DFT results

## hafnium phosphide (Hf3P4) (No. 220), (100) face
DFT (r2SCAN) results
surface energy γ: 1.07 J/m^2

## Cu9Zn7Ga2 (P-31m), (10-10) surface
DFT (r2SCAN) results
surface energy γ: 1.18 J/m^2

## bismuth indium gallium oxide (Bi4In8Ga4O21) (No. 8), (110) face
DFT (PBEsol) results
surface energy γ: 0.97 J/m^2

## InSbTe3 (No. 62), (001) face
r2SCAN+rVV10 results
surface energy γ: 0.14 J/m^2

## Zn3BeB6O13 (No. 160), (01-12) face
DFT (PBEsol) results
surface energy γ: 1.20 J/m^2

## KNaTa2Si4O14 (No. 7), (010) face
DFT (r2SCAN) results
surface energy γ: 1.17 J/m^2

## Mg-Ag-Cd compound MgAg6Cd (No. 225), (100) face
DFT (r2SCAN) results
surface energy γ: 0.99 J/m^2

## Be2GeSiN4 (I-4), (102) surface
r2SCAN+rVV10 results
remark: may be polar
surface energy γ: 2.90 J/m^2

## C14 Ta2Ni3Si, (21-30) face
DFT (r2SCAN) results
surface energy γ: 2.81 J/m^2

## magnesium cadmium sulfide (Mg4CdS5) (No. 119), (101) face
DFT (r2SCAN) results
surface energy γ: 0.73 J/m^2

## tolovkite (IrSbS) (No. 198), (110) face
DFT (r2SCAN) results
surface energy γ: 1.62 J/m^2

## Lu3TaO7 (C2221), (021) surface
DFT (r2SCAN) results
surface energy γ: 1.27 J/m^2

## Cs3Bi2V3O12 (P63), (10-10) surface
DFT (r2SCAN) results
surface energy γ: 0.36 J/m^2

## Ba3GaTe4I (I4/mcm), (100) surface
DFT (r2SCAN) results
surface energy γ: 0.30 J/m^2

## thorium arsenide (Th3As4) (No. 220), (211) face
DFT (r2SCAN) results
surface energy γ: 1.17 J/m^2

## lead tin sulfide (PbSn2S5) (No. 62), (001) face
r2SCAN+rVV10 results
surface energy γ: 0.27 J/m^2

## Hf3VB8 (P6/mmm), (0001) surface
DFT (LDA) results
surface energy γ: 4.03 J/m^2

## K2GeTe4 (No. 62), (401) face
DFT (r2SCAN) results
remark: may be polar
surface energy γ: 0.23 J/m^2

## Cu3GeS4 (P-43m), (110) surface
r2SCAN+rVV10 results
surface energy γ: 0.74 J/m^2

## TiV2B2N (No. 59), (001) face
DFT (r2SCAN) results
surface energy γ: 1.42 J/m^2

## RuIr2ZnGa2Ge2 (No. 52), (012) face
DFT (r2SCAN) results
remark: perhaps lowered by a distortion
surface energy γ: 1.73 J/m^2

## In4As3Te (I-42m), (103) surface
r2SCAN+rVV10 results
surface energy γ: 0.57 J/m^2

## Cu4Hg2Zn (R-3), (01-12) surface
DFT (r2SCAN) results
surface energy γ: 0.98 J/m^2

## TaW2B (Cmcm), (151) surface
DFT (r2SCAN) results
surface energy γ: 3.82 J/m^2

## KBa2Bi2O7 (I4/mmm), (100) surface
DFT (r2SCAN) results
surface energy γ: 0.68 J/m^2

## K2ZnV2O7 (P-421m), (201) surface
r2SCAN+U results
surface energy γ: 0.51 J/m^2

## Al2GeS (I-42d), (102) surface
DFT (r2SCAN) results
surface energy γ: 0.82 J/m^2

## strontium copper silicide (SrCu2Si) (No. 166), (0001) face
DFT (r2SCAN) results
surface energy γ: 0.88 J/m^2

## Zr10Ir9AuGe2Sb8 (Cm), (15-3) surface
r2SCAN+rVV10 results
remark: may be polar
surface energy γ: 2.02 J/m^2

## VMn2Co3Ge2P (No. 38), (140) face
DFT (r2SCAN) results
surface energy γ: 1.62 J/m^2

## NiB4O7 (P6522), (0001) surface
r2SCAN+U results
surface energy γ: 0.51 J/m^2

## manganese sulfide (No. 194), (20-21) face
r2SCAN+U results
surface energy γ: 0.74 J/m^2